Simulation summary

formula	space group	theory	modulus of elasticity in shear [GPa]	E [GPa]	Poisson's coefficient ν	ρ_calc [g cm⁻³]	bulk modulus B [GPa]	universal anisotropy index A^U
tetragonal intermetallic BaCaAu2In	I-4m2, no. 119	r2SCAN meta-GGA	15.5	41.9	0.36	8.12	48.9	0.51
monoclinic zirconium tantalum carbide (Zr2Ta2C3)	C2/m, no. 12	r2SCAN meta-GGA	150	366	0.22	10.1	217	0.26
Pt(SO4)2	C2/m	r2SCAN+rVV10	11.7	30.1	0.28	4.57	16.9	7.3
hexagonal calcium gold antimonide (Ca6AuSb2)	P-62m, no. 189	r2SCAN+rVV10	26.8	66.1	0.23	4.19	41.2	0.09